Simulation summary

Formula, Symmetry, System, Method, Result, measured
Ruddlesden-Popper Mo2O7Sr3, I4/mmm, "(001) biaxial strain, ε_∥ = +2%, ε_⊥ = 0", RPBE, average DOS within approximately ±0.4 eV of the Fermi level 0.394 states/eV per atom; mean biaxial stress (tension positive) 5.789 GPa, -
Mn, I4/mmm, -, PBE, average DOS within approximately ±0.4 eV of the Fermi level 1.242 states/eV per atom; maximum spin magnetic moment on a single atom 1.877 μ_B, "Mn (α-Mn, I-43m): ordered moment = 1.9 μB (for Mn, first of four inequivalent Mn sites)"
orthorhombic Ti2NbMoSi8 (titanium niobium molybdenum silicide), Pmm2, -, PBE, average DOS within approximately ±0.4 eV of the Fermi level 0.415 states/eV per atom, -
trigonal HfTaNb4N6 (hafnium tantalum niobium nitride), P3m1, -, LDA, average DOS within approximately ±0.4 eV of the Fermi level 0.244 states/eV per atom, -
TaCr2, P63/mmc, at 10 GPa, PBEsol, average DOS within approximately ±0.4 eV of the Fermi level 0.929 states/eV per atom, -
Mo5B6, Cmmm, -, LDA, average DOS within approximately ±0.4 eV of the Fermi level 0.398 states/eV per atom, -
CSi6, R3m, -, r2SCAN, average DOS within approximately ±0.4 eV of the Fermi level 0.061 states/eV per atom, -
trigonal TaNbVN3 (tantalum niobium vanadium nitride), P3m1, -, LAK, average DOS within approximately ±0.4 eV of the Fermi level 0.093 states/eV per atom, -